Simulation summary

compound & symmetry & case & functional & remark & result \\
\hline
gallium(III) arsenide & - & (Si_As–Si_As) defect complex, most stable geometry for each charge state & DD-r²SCAN & - & transition level ε(−/0) measured from the VBM 0.12 eV; shift per unit pressure of the (0/-1) defect level measured from the valence band edge, E_T − E_V 1 meV/GPa; linear pressure coefficient of E_CBM − ε(0/-1) 113 meV/GPa \\
the gas-phase oxidative addition Mo(C6H6)(CO)2 + HI → MoH(C6H6)I(CO)2 & - & - & ωB97X-D3(BJ) & the path may end in a higher isomer of the product & Hirshfeld atomic charge q(Mo) in the product 0.27 e \\
O-vacancy defect in an a-Sn-Zn-O film composition of Sn:Zn = 2:1 (atomic) & - & mean across sites & HISS & a learned potential made the glass; not checked against measurements & smallest single-jump barrier for the vacancy to move, charge +2 0.86 eV \\
amorphous-Al2O3/β-Ga2O3(-201) stack & - & added F atom (bonded to 2 Al at 1.78 to 1.79 Å with an angle of 152°; 1.2 Å into the amorphous Al2O3 from the interface) at an O vacancy with added 2 F (charge 0; 0.9 Å into the amorphous Al2O3 from the interface) in a stack & HSE06 ΔSCF & atoms' shifts narrowly missed their lab check; one small model of the interface; the glass has partly ordered & core-level F 1s binding energy (from the valence band maximum of β-Ga2O3, calibrated to one measured line) 683.03 eV \\
α-aluminium oxide & R-3c, no. 167 & (F_O–Ge_Al) defect complex, charge +1, spin 1/2, about C1 symmetry, nucleus: Al with 6 O at 1.86 to 1.97 Å, 3.55 Å from the atom with the most spin & DD-PBE0 on HSE06 geometries & this charge is never the stable one & ²⁷Al quadrupolar coupling constant 2.11 MHz; Voronoi spin population of the atom 0.003 electrons \\
layered hexagonal Al0.75Sc0.25N co-doped with 4.17 cat% Zn and 4.17 cat% Hf, held flat & - & unstressed, disorder represented by a single Al32Sc12Hf2Zn2N48 quasirandom cell & r²SCAN+rVV10 & - & average effective coordination number of Al 4.5; mean Al bond length 1.969 Å; average effective coordination number of Hf 4.8; mean Hf bond length 2.075 Å; average effective coordination number of Sc 4.9; mean Sc bond length 2.110 Å \\
O vacancy with added F near the amorphous La2O3/amorphous SiO2 interface & - & 0.3 Å from interface 1 on the amorphous SiO2 side & HISS & one site in one model; a metastable level in HSE06; the glass itself may hold the carrier; the same calculation in HSE06 missed its lab check & +1/0 CTL referenced to the VBM of amorphous La2O3 5.10 eV \\
InAl3As4 & P-43m & Mg on In's site, an ordered alloy & r²SCAN with HSE06 band edges + a hydrogenic model with r²SCAN's band mass & this method missed its lab check & transition level ε(−/0) measured from the VBM 0.09 eV; transition level ε(−/0) measured down from the CBM 2.06 eV \\
ligand redistribution WHF5(g) + BH3(g) → WH2F4(g) + BH2F(g) & - & - & PBE0-D3(BJ)//ωB97X-D3(BJ) & not checked against measurements & H(products) − H(reactants) at 298 K -63.6 kJ/mol \\
Mo(PhEt)2 adsorbed on Mo(321) precovered with 9.0 NH per nm² & - & 1.67 nm² cell, PhEt: ethylbenzene & RPBE//rev-vdW-DF2 & the same calculation in rev-vdW-DF2 missed its lab check on clean surfaces; an adsorbate's ring lies on the surface, and has nearly left its metal; the search may have missed a lower arrangement of the layer; it binds differently on the clean surface & shift in adsorption energy vs. the clean surface (positive if weaker) 3.27 eV \\
Ti(cyclo[CCHCHCHCH]) adsorbed on Al-terminated γ-TiAl(110) precovered with 15.3 Al per nm² & - & surface cell area 1.37 nm² & RPBE//rev-vdW-DF2 & the same calculation in rev-vdW-DF2 missed its lab check on clean surfaces; the surface itself rearranges; the layer rearranges into a higher form than its reference, and a lower one may exist & E_form (ref. Ti(s), CH4(g), H2(g)) 5.20 eV; shift in adsorption energy vs. the clean surface (positive if weaker) -0.57 eV \\
Si32P4O74 model of phosphosilicate glass with one phosphorus atom per eight silicon atoms & - & reaction P=O + HCl → P(Cl)-OH of one molecule with one P=O bond, for one 1.45 Å bond taken as typical, with the attacked P fourfold coordinated by O at 1.45, 1.57, 1.57 and 1.58 Å and the doubly bonded O 1-fold coordinated by P & transition-state theory on r²SCAN+rVV10 & not checked against measurements; the glass is a bond-switching model; no tunnelling or back reaction & log10(A/s⁻¹) at 25 °C (ZPE term included in A) 11.7; intrinsic rate constant at 400 °C with the molecule in place at the bond (log10 of the value in s⁻¹) 2.7; log10 per-bond rate (s⁻¹, equilibrated with 1 bar of gas, 400 °C) -3.1; log10(A/s⁻¹) at 400 °C (ZPE term included in A) 12.4; intrinsic rate constant at 900 °C with the molecule in place at the bond (log10 of the value in s⁻¹) 7.1; log10 per-bond rate (s⁻¹, equilibrated with 1 bar of gas, 900 °C) 0.7 \\
amorphous InGaZnO_x (In/Ga/Zn molar ratio 3/2/1) & - & In atom (with a share of the trapped electrons; neighbours O at 2.11, 2.17, 2.20 and 2.31 Å; nearest metal Ga at 2.64 Å; 1.86 Å from the defect) at an O vacancy with one H 2.9 Å away (charge -1; as H on metal; the missing O was bonded to 1 In, 1 Ga and 2 Zn; the metals nearest to the vacant site are Ga at 1.7 Å, In at 1.9 Å, Zn at 2.2 Å, Zn at 2.3 Å and In at 3.6 Å) & DFT-r2SCAN & a learned potential made the glass; it may ionize in a larger cell; metals trap two of the electrons, and in HSE06 such forms are almost never as stable as charge +1 & change in s-orbital occupation in the atomic sphere relative to the same atom in the defect-free structure 0.10 \\
α-cristobalite SiO2(101) surface with 4.9 single silanol groups per nm² & - & band of the Si-O stretch of OH bonded to Si (mixed with the motion of the slab's own bonds; 2 modes per cell) at the reacting site before the step O-HfBr3* + H → O-HfBr2* + HBr (earlier: HfBr4 binds at O-H and loses Br as HBr), cell area 1.6 nm² & rev-vdW-DF2 & such values missed their lab check in r2SCAN+rVV10 & harmonic vibrational frequency (intensity-weighted average) 925 cm-1 \\
wurtzite GaN & P63mc & Cd on Ga's site next to Sn on Ga's site, in its lowest form at each charge & HSEsol & not checked against measurements & minimum principal component of the elastic dipole tensor for q = 0 (positive = expansive) 17.7 eV; second-largest principal component of the elastic dipole tensor for charge state 0 (positive if the defect expands the lattice) 18.9 eV; largest eigenvalue of the defect force-dipole tensor at charge 0 (positive when the defect expands the lattice) 19.1 eV \\
amorphous In-Zn-O with In:Zn = 1:2 & - & Zn atom (bonded to 4 O; 3.84 Å from the defect) at an O vacancy holding one H (charge +1; as H on metal; the missing O was bonded to 2 In and 1 Zn; nearest metals Zn at 1.8 Å, In at 2.0 Å, In at 2.3 Å, In at 3.2 Å and Zn at 3.5 Å) & DFT-r2SCAN & not checked against measurements; a learned potential made the glass; without the cell's charged background, about 0.2 eV higher per unit of positive charge; with the core hole its sign may differ & initial-state Zn 1s core-level binding energy shift relative to the Zn average in the defect-free film 0.45 eV; Zn 1s binding energy shift in the initial-state approximation, relative to the same atom without the defect 0.33 eV \\
a-Si3N4 with 4.3 NH2/nm² and 4.3 NH/nm² & - & etch step (*N)SiF3 + HF(g) → *NH + SiF4(g) (HF breaking the last Si-N back bond; once the site has reacted with 2 HF), Si site with initial Si-F bond lengths of 1.57, 1.58 and 1.59 Å and Si-N of 1.68 Å, cleavage of the 1.68 Å bond, 1.16 nm² surface cell & r²SCAN+rVV10 & not checked against measurements; its edge-sharing tetrahedra may be unusually reactive; one patch of a glass that a learned potential made; one site of one small amorphous model; the reference surface relaxed to a lower form; the surface is metastable, as it has a lower form & ΔE_rxn with reactants and products at infinite separation -0.77 eV; adsorbed product complex energy with respect to the isolated reactants -1.18 eV; desorption energy E_des of the volatile product 0.41 eV \\
SiH3SiH2 adsorbate on Si-terminated Mo3Si(110) bearing 17.7 F atoms nm⁻² & - & surface cell area 1.35 nm² & r²SCAN+rVV10//rev-vdW-DF2 & the same calculation in rev-vdW-DF2 missed its lab check on clean surfaces; the surface itself rearranges; the layer rearranges into a higher form than its reference, and a lower one may exist; an adsorbed state may be short-lived & formation energy ΔE_f with respect to gaseous SiH4 and H2 1.63 eV \\
amorphous In-Ga-Zn oxide (In:Ga:Zn = 2:1:3) & - & Zn atom (bonded to 4 O at 1.96 to 2.01 Å), defect-free, quenched sample 7 & r²SCAN with semicore states & such values missed their lab check; a learned potential made the glass & nuclear quadrupole coupling constant C_Q of ⁶⁷Zn 25.2 MHz \\
cubic yttrium(III) oxide & Ia-3, no. 206 & (Ca_Y–Si_Y) defect complex, most stable geometry for each charge state & DFT-r2SCAN & not checked against measurements & relaxation volume for q = +1, E_F at the VBM -8.9 Å3; relaxation volume in charge state +1 with the Fermi level at the conduction band minimum -4.6 Å3 \\
4H-silicon carbide & - & (C_Si–P_Si) defect complex, Si(k) and Si(k) sites, total magnetization 0 μ_B (q = +1) and 1 μ_B (q = 0) & DD-r²SCAN & one charge is never the lowest (negative U); such values missed their lab check & vertical photoionization energy for electron emission from charge state 0 1.71 eV; vertical photoluminescence energy for hole capture at charge 0 1.80 eV \\
hydroxylated monoclinic ZrO2(001), with 7.5 bridging OH per nm², after adsorbing 7.5 HCl per nm² & - & removal of one surface atom as ZrCl4(g), 1.07 nm² cell & r²SCAN+rVV10 & not checked against measurements; a rebuilt layer, which a real surface needn't reach; an upper bound & ΔE_removal at the most favorable site found, with any ligands drawn from the surface 3.20 eV \\
amorphous InGaZnO4 quenched at 3 K/ps & - & Ga atom (with a share of the trapped electrons; neighbours O at 1.84, 1.96 and 1.97 Å; nearest metal Zn at 2.44 Å; 1.64 Å from the defect) at an O vacancy holding one H (charge -1; as H on metal; the missing O was bonded to 2 Ga and 2 Zn; nearest metals Ga at 1.6 Å, Zn at 1.7 Å, Zn at 2.0 Å, Ga at 2.5 Å and Zn at 3.4 Å) & DFT-r2SCAN & such values missed their lab check; a learned potential made the glass; it may ionize in a larger cell; metals trap two of the electrons, and in HSE06 such forms are almost never as stable as charge +1; the sign means little, as η is near 1 & quadrupole interaction constant C_Q of the ⁷¹Ga nucleus 20.0 MHz; η (EFG) 0.86 \\
the reaction MoOI2* → MoOI* + I* on Si-terminated Mo5Si3(110) & - & - & harmonic transition-state theory on RPBE//rev-vdW-DF2 & the barrier may be too low, as DFT didn't follow the whole path & decadic logarithm of the forward rate coefficient in s⁻¹ at 200 °C 5.6; decadic logarithm of the forward rate coefficient in s⁻¹ at 300 °C 7.0; decadic logarithm of the forward rate coefficient in s⁻¹ at 400 °C 7.9; log10 of the site-normalized backward rate constant in s⁻¹ at unit coverages, 300 °C 5.1 \\
HZO & Pc, no. 7 & (W_Hf–Vac_O) defect complex, polar orthorhombic phase, Hf and Zr in alternate (001) planes, charge +1, spin 1/2, on the O site with 2 Hf and 2 Zr at a mean 2.19 Å, about C1 symmetry, nucleus: O with 1 W at 2.03 Å, 1 Zr at 2.11 Å and 1 Hf at 2.12 Å, 2.03 Å from the atom with the most spin & DFT-HSE06 & - & ¹⁷O A-tensor eigenvalue of smallest magnitude -2.42 MHz; ¹⁷O principal hyperfine coupling constant (middle by magnitude) 6.18 MHz; ¹⁷O principal hyperfine coupling constant (largest in magnitude) 7.50 MHz; core contribution to the ¹⁷O Fermi contact term -0.29 MHz \\
shorted capacitor of wurtzite Al0.67Sc0.33N (0001) on Ti-ended TiN(111) and under W(110) & - & 8 cation planes thick, ordered alloy with zigzag chains of the rarer cation, rock-salt TiN and bcc W strained to fit the film, abrupt single-domain model, polarized toward the top interface, at the interface that the polarization points toward & r²SCAN+rVV10 & not checked against measurements; the bottom electrode is strained by up to 5.6% & d_int (last cation plane of the film to first plane of the electrode) 2.60 Å; buckling of the interfacial electrode plane 0.35 Å; Bader charge per unit area of the electrode half nearer the interface -3.88 e/nm²; mean Bader charge on the outermost nitrogen atoms of the film -2.21 e; greatest out-of-plane protrusion of the film's N atoms past its interfacial cation layer -0.34 Å \\
Ga2O3 & R-3c & corundum-type structure, in tension along [10-10], other stresses relaxed & DFT-r2SCAN & - & transverse strain perpendicular to the loading direction and to [-12-10] at 12.5% tensile strain -0.1 % \\
wurtzite AlN & P63mc & Hf on Al's site next to interstitial H, charge 0, atom: N with 4 Al at 1.91 to 1.94 Å, 3.0 Å from the defect & PBEsol ΔSCF on r²SCAN geometries & such values missed their lab check & N 1s XPS chemical shift relative to the defect-free host 0.29 eV \\
Bi3SbTe6 & R-3m, no. 166 & Si_i center, alloy with ordered site occupancies & HSE06 + a hydrogenic model with r²SCAN's band mass & a lower state may be missing; spin-orbit coupling matters here, and is left out; this method missed its lab check & transition level ε(+/2+) measured from the VBM 0.72 eV; transition level ε(+/2+) measured down from the CBM 0.00 eV; transition level ε(0/+) measured from the VBM 0.72 eV; transition level ε(0/+) measured down from the CBM 0.00 eV \\
reaction Ta(CH2)* → Ta* + CH2* on N-terminated ε-TaN(10-11) & - & - & optB88-vdW//rev-vdW-DF2 & this method puts whole depositions too far uphill & Δ_rE for separately adsorbed species 0.36 eV \\
an O vacancy near the interface of SiO2 on Si0.5Ge0.5(001) strained to Si & - & 0.9 Å into the Si0.5Ge0.5 from interface 1, total charge 0, reaction: Si-Si + H2O → Si-OH + H-Si & HISS & one path at one site in one model; the bonds that change differ from those named; the reactants have a lower arrangement; not checked against measurements & E_IS relative to neutral site + H2O(g) 0.08 eV \\
pre-reaction complex of the gas-phase protolysis SiBr3OH + H2O → SiBr2(OH)2 + HBr & - & singlet spin state & ωB97M-V//ωB97X-D3(BJ) & not checked against measurements & enthalpy relative to the separated reactants at 298 K -31.6 kJ/mol \\